With LAK on r2SCAN geometries, we obtain for an O atom (bonded to 1 In, 2 Ga and 1 Zn; 3.65 Å from the defect) at interstitial H (charge -1; as a hydroxyl; nearest metals Ga at 2.4 Å, Ga at 2.7 Å, In at 2.7 Å, Ga at 2.8 Å and Ga at 3.1 Å) in amorphous In-Ga-Zn oxide (In:Ga:Zn = 2:1:1) (remark: such values missed their lab check; a learned potential made the glass; the structure isn't a minimum in HSE06; it may ionize in a larger cell; metals trap two of the electrons, and in HSE06 such forms are almost never as stable as charge +1) a quadrupole coupling C_Q of ¹⁷O of -1.89 MHz.
With r2SCAN+rVV10, we obtain for butanethiol adsorbed on bare TiN(100) slab (1.16 nm² supercell) (remark: not checked against measurements) a molecular adsorption energy (negative if bound) of -1.06 eV.